| compound | symmetry | case | functional | remark | result |
|---|---|---|---|---|---|
| Gd3CuSnS7 | P63 | - | DFT (r2SCAN) | - | u_rms of Gd along c at 298 K 0.106 angstrom; root-mean-square displacement of gadolinium perpendicular to the c axis at 298 K 0.095 angstrom; u_rms of Cu along c at 298 K 0.170 angstrom; root-mean-square displacement of copper perpendicular to the c axis at 298 K 0.096 angstrom; u_rms of Sn along c at 298 K 0.079 angstrom; root-mean-square displacement of tin perpendicular to the c axis at 298 K 0.099 angstrom |
| GaNb3O9 | Pmc21 | holes | r²SCAN+SOC | - | 900 K Seebeck coefficient when doped to 1e+18 carriers per cubic centimeter 813 μV/K; 900 K Seebeck coefficient when doped to 1e+19 carriers per cubic centimeter 615 μV/K; 900 K Seebeck coefficient when doped to 1e+20 carriers per cubic centimeter 417 μV/K; 900 K Seebeck coefficient when doped to 1e+21 carriers per cubic centimeter 222 μV/K |
| CsNdTe2 | R-3m | conduction electrons | r²SCAN+SOC | - | peak thermoelectric power factor per relaxation time at 300 K 12 ×10¹⁰ W/(m K² s); peak thermoelectric power factor per relaxation time at 600 K 33 ×10¹⁰ W/(m K² s); peak thermoelectric power factor per relaxation time at 900 K 58 ×10¹⁰ W/(m K² s) |
| AuCl | I41/amd | electrons | HSE06+SOC | - | 300 K Seebeck coefficient when doped to 1e+18 carriers per cubic centimeter -269 μV/K; 300 K Seebeck coefficient when doped to 1e+19 carriers per cubic centimeter -104 μV/K; 300 K Seebeck coefficient when doped to 1e+20 carriers per cubic centimeter -28 μV/K |
| Ca3Si2O6(OH)2·2H2O | Cc | - | DFT (r2SCAN) | signs depend on the cell's orientation | piezoelectric modulus e11 -0.28 C/m2; piezoelectric modulus e12 0.21 C/m2; piezoelectric modulus e13 -0.35 C/m2; piezoelectric modulus e15 -0.42 C/m2; piezoelectric modulus e24 -0.23 C/m2; piezoelectric modulus e26 0.23 C/m2 |
| Li2Nb2SeS3 | P3m1 | - | DFT (r2SCAN) | without LO-TO splitting | ω_max(Γ) 447 cm^-1 |
| NbOI3 | C2 | at 300 K | r²SCAN+rVV10 | - | median v_g of heat-carrying phonons along the direction of lowest κ 0.95 km/s; median phonon scattering time for heat-carrying modes in the direction of poorest heat conduction 10 ps |
| Cs2Te2 | Pbam | - | r²SCAN+rVV10 | - | mean on-site force constant Φ_ii of Cs 29 N/m; mean on-site force constant Φ_ii of Te 62 N/m |
| Si7C | P-43m | - | r²SCAN+SOC | The undoped crystal's own electrons and holes change the coefficient by 10 μV/K or more up to 10²⁰ per cm³ at 300 K, up to 10²⁰ at 600 K and up to 10²⁰ at 900 K, and the second set's often at heavier doping and lower temperature too. Those values hang on the overlap, and on giving electrons and holes the same relaxation time. r2SCAN can close a real gap. HSE06 gives these bands a gap of 0.20 eV | undoped electrical conductivity over relaxation time at 300 K 8.9 ×10¹⁸ per Ω m s; undoped electrical conductivity over relaxation time at 600 K 11 ×10¹⁸ per Ω m s; undoped electrical conductivity over relaxation time at 900 K 15 ×10¹⁸ per Ω m s |
| MnAlSi | I4mm | - | DFT (r2SCAN) | - | phonon frequency ω of the mode with the highest Raman intensity 512 cm^-1; percentage of the total Raman spectral area in the strongest line 89; absolute Raman efficiency of the dominant peak 3400 ×10⁻⁹ per cm per sr; total Raman scattering efficiency S 3800 ×10⁻⁹ per cm per sr; ⟨ε_∞⟩ 19.04 |
| Cu4TiS4 | I-42m | - | DFT (r2SCAN) | - | refractive index for light polarized perpendicular to the c axis 3.027; refractive index n_c (E ∥ c) 3.017 |
| Eu2GeSe4 | P2_1 | - | PBEsol+U | - | total (electronic + ionic) dielectric constant 13.2 |
| PrRh3C | Pm-3m | - | DFT (r2SCAN) | - | Drude plasma energy 2.7 eV; Fermi velocity v_F (rms) 0.54 ×10⁶ m/s; Allen–Dynes logarithmically averaged phonon energy 15 meV; α²F(ω)/ω-weighted RMS phonon energy 24 meV; λ⟨(ħω)²⟩ 140 meV²; phonon energy at which the cumulative electron-phonon coupling λ(ω) reaches half its total 15 meV |
| HfP2Se6 | R3 | at 600 K | r²SCAN+rVV10 | - | grain-interior phonon thermal conductivity parallel to a at 100 nm grain size 1.2 W/m-K; intragrain lattice thermal conductivity along b for a grain size of 100 nm 1.2 W/m-K; κ_L along c in a single 100 nm grain 0.33 W/m-K |
| C12H14N4 | P-1 | - | r²SCAN+rVV10 | without LO-TO splitting | ω_max(Γ) 3221 cm^-1 |
| Ba3Sc2H2O5 | I4/mmm | at 300 K | DFT (r2SCAN) | - | median free path of the heat carriers 78 nm; median v_g (heat carriers) 2.6 km/s; median τ of heat-carrying phonons 27 ps |
| gamma-Sr2GeSe4 | - | - | r²SCAN+rVV10 | without LO-TO splitting | ω_max(Γ) 286 cm^-1 |
| cubic FeS2 | - | - | DFT (r2SCAN) | - | dimensionless Fröhlich coupling strength for electrons 0.128; electron polaron binding energy 6.8 meV; electron effective mass including polaronic renormalisation 0.45 m_e; mean energy of the longitudinal polar phonons 53 meV |
| CdZnTeSe | R3m | p-type conduction | r²SCAN+SOC | - | 600 K Seebeck coefficient when doped to 1e+18 carriers per cubic centimeter 515 μV/K; 600 K Seebeck coefficient when doped to 1e+19 carriers per cubic centimeter 323 μV/K; 600 K Seebeck coefficient when doped to 1e+20 carriers per cubic centimeter 167 μV/K; 600 K Seebeck coefficient when doped to 1e+21 carriers per cubic centimeter 59 μV/K |
| MgZn4Se5 | P3m1 | - | DFT (r2SCAN) | - | position of the strongest infrared absorption band 200 cm^-1; intensity of the strongest infrared line 652 km/mol; total integrated IR intensity 1970 km/mol; max. polar LO freq. 341 cm^-1 |
| Er3GaS6 | Cmc21 | - | DFT (r2SCAN) | - | max. phonon frequency 387 cm^-1; highest longitudinal-optic mode frequency at the Brillouin zone centre 387 cm^-1; mean phonon frequency 198 cm^-1; Debye temp. (from avg. phonon frequency) 380 K; largest phonon band gap 9 cm^-1; ZPVE 36.9 meV per atom |
| Be2PN3 | Cmc2_1 | conduction electrons | r²SCAN+SOC | - | peak thermoelectric power factor per relaxation time at 300 K 15 ×10¹⁰ W/(m K² s); peak thermoelectric power factor per relaxation time at 600 K 48 ×10¹⁰ W/(m K² s); peak thermoelectric power factor per relaxation time at 900 K 83 ×10¹⁰ W/(m K² s) |
| ZnGeF4 | P-1 | - | r²SCAN+rVV10 | - | mean phonon frequency ⟨ω⟩ for Zn atoms 177 cm^-1; mean phonon frequency ⟨ω⟩ for Ge atoms 173 cm^-1; mean phonon frequency ⟨ω⟩ for F atoms 280 cm^-1 |
| Sb2O(SO4)2 | P4_12_12 | - | DFT (r2SCAN) | - | c_V(298 K) 0.484 J/g·K |
| MnSbO4 | Cmmm | at 300 K | r²SCAN+U | - | median group velocity of heat-carrying phonons along the direction of highest thermal conductivity 4.3 km/s; τ_median of heat carriers along the axis of largest κ 10 ps |
| albite NaAlSi3O8 | - | p-type conduction | HSE06+SOC | The holes are so heavy that they may hop rather than move in bands, which the calculation assumes | 300 K Seebeck coefficient when doped to 1e+18 carriers per cubic centimeter 731 μV/K; 300 K Seebeck coefficient when doped to 1e+19 carriers per cubic centimeter 533 μV/K; 300 K Seebeck coefficient when doped to 1e+20 carriers per cubic centimeter 335 μV/K; 300 K Seebeck coefficient when doped to 1e+21 carriers per cubic centimeter 144 μV/K |
| MgCd2Se2S | Cmc2_1 | - | r²SCAN+rVV10 | - | Mg root mean square displacement (1D RMSD) at 0 K 0.061 angstrom; Cd root mean square displacement (1D RMSD) at 0 K 0.047 angstrom; Se root mean square displacement (1D RMSD) at 0 K 0.046 angstrom; S root mean square displacement (1D RMSD) at 0 K 0.054 angstrom |
| MgHgTe2 | P-4m2 | - | r²SCAN and r²SCAN+rVV10 | signs depend on the cell's orientation | ionic contribution to the electro-optic coefficient r51 6.18 pm/V; ionic contribution to the electro-optic coefficient r13 1.79 pm/V |
| Ca3V2O8 | R-3m | electrons | HSE06+SOC | - | 900 K Seebeck coefficient when doped to 1e+18 carriers per cubic centimeter -803 μV/K; 900 K Seebeck coefficient when doped to 1e+19 carriers per cubic centimeter -604 μV/K; 900 K Seebeck coefficient when doped to 1e+20 carriers per cubic centimeter -406 μV/K; 900 K Seebeck coefficient when doped to 1e+21 carriers per cubic centimeter -210 μV/K |
| HfSi2O6 | C2/c | at 300 K | DFT (r2SCAN) | - | median free path of the heat carriers 47 nm; median v_g (heat carriers) 3.1 km/s; median τ of heat-carrying phonons 15 ps |
| LaHfNbO6 | P-31c | - | DFT (r2SCAN) | - | La root mean square displacement (1D RMSD) at 0 K 0.037 angstrom; Hf root mean square displacement (1D RMSD) at 0 K 0.031 angstrom; Nb root mean square displacement (1D RMSD) at 0 K 0.034 angstrom; O root mean square displacement (1D RMSD) at 0 K 0.057 angstrom |
| NaVO2F2 | P2_1 | p-type conduction | HSE06+SOC | - | 900 K Seebeck coefficient when doped to 1e+18 carriers per cubic centimeter 810 μV/K; 900 K Seebeck coefficient when doped to 1e+19 carriers per cubic centimeter 611 μV/K; 900 K Seebeck coefficient when doped to 1e+20 carriers per cubic centimeter 412 μV/K; 900 K Seebeck coefficient when doped to 1e+21 carriers per cubic centimeter 209 μV/K |